rev-vdW-DF2//r2SCAN+rVV10 gives the reaction GeH4(g) + H* → GeH3* + H2(g) (exchange with a surface group; the two bonds swap partners) at a surface Si atom on H-covered Si(001)-2×1, strained by +3.0% in its plane (2.51 nm² cell) (remark: not checked against measurements) an E_ads before reaction (negative = bound) of -0.22 eV, a reaction energy after desorption of the gaseous product, relative to the separated reactants of -0.31 eV, a reaction energy excluding product desorption (separated reactants to adsorbed products) of -0.33 eV and a desorption energy of the gaseous product of 0.02 eV.
r2SCAN+rVV10 gives the etch step (*O)SiF3 + HCl(g) → *OH + SiClF3(g) (HCl breaking the last Si-O back bond; once the site has reacted with 1 HF) on F-terminated α-quartz SiO₂(0001) (9.7 F/nm²) (1.44 nm² surface cell) (remark: not checked against measurements) an adsorption energy E_ads before reaction (negative = exothermic) of -0.22 eV, a relative energy of the separated products (separated reactants = 0) of 0.46 eV, a final-state energy relative to the separated reactants (products still adsorbed) of 0.00 eV and a desorption energy of the gas-phase product of 0.46 eV.
HSE06-D3(BJ)//r2SCAN+rVV10 with a CCSD(T) cluster correction predicts that the reaction SiH2Cl2(g) + Cl* → H* + SiHCl3(g) (exchange with a surface group; the two bonds swap partners) at a surface Ge atom on Cl/Ge(111) (1.25 nm² surface cell) (remark: not checked against measurements) has an E_ads before reaction (negative = bound) of -0.29 eV, a reaction energy after desorption of the gaseous product, relative to the separated reactants of -0.32 eV, a reaction energy excluding product desorption (separated reactants to adsorbed products) of -0.69 eV and a desorption energy of the gaseous product of 0.37 eV.
HSE06-D3(BJ)//r2SCAN+rVV10 with a ωB97M-V cluster correction gives the reaction SiHCl3(g) → SiHCl2* + Cl* (dissociative adsorption; SiHCl2 goes to the Ge atom and Cl to the Si atom) at two bonded surface atoms (bare Si and bare Ge) on H-terminated Si(110) except at the reaction site (1.25 nm² surface cell) (remark: not checked against measurements) an E_ads before reaction (negative = bound) of -0.49 eV and a reaction energy with the separated reactants as the zero of energy, to the product of -2.27 eV.
rev-vdW-DF2//r2SCAN+rVV10 gives the etch step (*N)2(*NH)SiCl + H2O(g) → (*N)2SiCl(OH)···*NH2 (H2O adding across the Si-N back bond (to *NH)) on β-Si₃N₄(0001) with a mixed termination of 6.0 NH₂ nm⁻² and 6.0 NH nm⁻² (1.50 nm² surface cell) (remark: not checked against measurements) an adsorption energy E_ads before reaction (negative = exothermic) of -0.39 eV and a net energy change from non-interacting reactants to product at the preferred site among those tested of 0.98 eV.
HSE06-D3(BJ)//r2SCAN+rVV10 gives the ligand transfer F* + Sn(acac)2 → acac* + SnF(acac), which hands acac to a top Al atom (originally bonded to 3 O and 3 F) on fluorine-passivated α-Al₂O₃(0001) with 15.3 fluorine atoms per nm² (1.37 nm² surface cell) (remark: not checked against measurements) an E_ads before reaction (negative = bound) of -0.83 eV and a ΔEr from isolated reactants to desorbed products of 1.18 eV.
r2SCAN+rVV10 gives the reaction O-H* + SiMe3(OMe) → O-SiMe3* + MeOH (first ligand exchange) on hydroxylated m-HfO₂(1̄11) with 2.3 terminal and 2.3 bridging OH groups per nm² (1.31 nm² surface cell) (remark: not checked against measurements) an E_ads before reaction (negative = bound) of -1.37 eV, a reaction energy after desorption of the gaseous product, relative to the separated reactants of -0.01 eV, an E_rxn at the most stable site found (separated products vs. separated reactants) of -0.54 eV, a reaction energy excluding product desorption (separated reactants to adsorbed products) of -1.16 eV and a desorption energy of the gaseous product of 1.15 eV.
RPBE//r2SCAN+rVV10 gives the etch step CH3F(g) → CH3 (on 1 Pd) + F (on 3 Pd) (CH3F breaking its C-F bond) on clean Pd(111) slab (1.05 nm² surface cell) (remark: not checked against measurements; its electronic state is in doubt) an E_ads before reaction (negative = bound) of 0.22 eV and a reaction energy with the separated reactants as the zero of energy of 0.71 eV.